compound  space group  method  result
perovskite-type YRh$_{3}$B  -  r2SCAN  EFG V$_{zz}$ (Y) 0.00 ×10²¹ V/m²; EFG V$_{zz}$ (Rh) -3.73 ×10²¹ V/m²; EFG asymmetry parameter η at the Rh site 0.00; EFG V$_{zz}$ (B) 0.00 ×10²¹ V/m²
magnesium zirconium antimonide MgZrSb  I4/mmm  r2SCAN  EFG V$_{zz}$ (Mg) -1.42 ×10²¹ V/m²; EFG asymmetry parameter η at the Mg site 0.00; unsigned quadrupole coupling constant (QCC) of Mg 6.84 MHz; highest zero-field quadrupole resonance frequency of the Mg nuclei 2.05 MHz; EFG V$_{zz}$ (Zr) -4.85 ×10²¹ V/m²; EFG asymmetry parameter η at the Zr site 0.96
barium cadmium bismuth phosphide Ba$_{2}$CdBiP  P2$_{1}$/m  r2SCAN+rVV10  EFG V$_{zz}$ (Cd) 22.5 ×10²¹ V/m²; EFG asymmetry parameter η at the Cd site 0.58; EFG V$_{zz}$ (Bi) -27.7 ×10²¹ V/m²; EFG asymmetry parameter η at the Bi site 0.46; unsigned quadrupole coupling constant (QCC) of Bi 282 MHz; highest zero-field quadrupole resonance frequency of the Bi nuclei 46.3 MHz
scheelite-type yttrium vanadate  -  r2SCAN  EFG V$_{zz}$ (Y) -3.54 ×10²¹ V/m²; EFG asymmetry parameter η at the Y site 0.00; EFG V$_{zz}$ (V) 5.03 ×10²¹ V/m²; EFG asymmetry parameter η at the V site 0.00; unsigned quadrupole coupling constant (QCC) of V 6.32 MHz; highest zero-field quadrupole resonance frequency of the V nuclei 1.35 MHz
SrMgZn$_{2}$ intermetallic  Pnma  r2SCAN  EFG V$_{zz}$ (Sr) -0.78 ×10²¹ V/m²; EFG asymmetry parameter η at the Sr site 0.87; unsigned quadrupole coupling constant (QCC) of Sr 5.72 MHz; highest zero-field quadrupole resonance frequency of the Sr nuclei 0.892 MHz; EFG V$_{zz}$ (Mg) 0.96 ×10²¹ V/m²; EFG asymmetry parameter η at the Mg site 0.64
LaRhPdSnSb  P4/nmm  r2SCAN  EFG V$_{zz}$ (La) 3.86 ×10²¹ V/m²; EFG asymmetry parameter η at the La site 0.00; unsigned quadrupole coupling constant (QCC) of La 19.2 MHz; highest zero-field quadrupole resonance frequency of the La nuclei 4.12 MHz; EFG V$_{zz}$ (Rh) -0.50 ×10²¹ V/m²; EFG asymmetry parameter η at the Rh site 0.00
MnCu$_{2}$Au$_{2}$ intermetallic  C2/m  r2SCAN  EFG V$_{zz}$ (Mn) 2.23 ×10²¹ V/m²; EFG asymmetry parameter η at the Mn site 0.01; unsigned quadrupole coupling constant (QCC) of Mn 17.8 MHz; highest zero-field quadrupole resonance frequency of the Mn nuclei 5.34 MHz; EFG V$_{zz}$ (Cu) -0.86 ×10²¹ V/m²; EFG asymmetry parameter η at the Cu site 0.90
C$_{17}$H$_{8}$Br$_{2}$O$_{3}$  C2/c  r2SCAN+rVV10  EFG V$_{zz}$ (Br) 74.4 ×10²¹ V/m²; EFG asymmetry parameter η at the Br site 0.09; unsigned quadrupole coupling constant (QCC) of Br 555 MHz; highest zero-field quadrupole resonance frequency of the Br nuclei 278 MHz
lanthanum magnesium cobalt germanide LaMgCo$_{2}$Ge$_{2}$  P4mm  r2SCAN  EFG V$_{zz}$ (La) -3.50 ×10²¹ V/m²; EFG asymmetry parameter η at the La site 0.00; unsigned quadrupole coupling constant (QCC) of La 17.4 MHz; highest zero-field quadrupole resonance frequency of the La nuclei 3.74 MHz; EFG V$_{zz}$ (Mg) 0.05 ×10²¹ V/m²; EFG asymmetry parameter η at the Mg site 0.00
strontium tantalum oxynitride (SrTaO$_{2}$N)  Cc  r2SCAN  EFG V$_{zz}$ (Sr) 2.48 ×10²¹ V/m²; EFG asymmetry parameter η at the Sr site 0.89; unsigned quadrupole coupling constant (QCC) of Sr 18.3 MHz; highest zero-field quadrupole resonance frequency of the Sr nuclei 2.84 MHz; EFG V$_{zz}$ (Ta) -12.5 ×10²¹ V/m²; EFG asymmetry parameter η at the Ta site 0.84
rubidium indium actinium chloride RbIn$_{2}$AcCl$_{6}$  R3  r2SCAN+rVV10  EFG V$_{zz}$ (Rb) 3.17 ×10²¹ V/m²; EFG asymmetry parameter η at the Rb site 0.00; unsigned quadrupole coupling constant (QCC) of Rb 10.2 MHz; highest zero-field quadrupole resonance frequency of the Rb nuclei 5.12 MHz; EFG V$_{zz}$ (Ac) 16.6 ×10²¹ V/m²; EFG asymmetry parameter η at the Ac site 0.00
LiTlCdO3  P21/m  r2SCAN  EFG V$_{zz}$ (Li) -0.10 ×10²¹ V/m²; EFG asymmetry parameter η at the Li site 0.50; unsigned quadrupole coupling constant (QCC) of Li 0.096 MHz; highest zero-field quadrupole resonance frequency of the Li nuclei 0.050 MHz; EFG V$_{zz}$ (Tl) 14.1 ×10²¹ V/m²; EFG asymmetry parameter η at the Tl site 0.14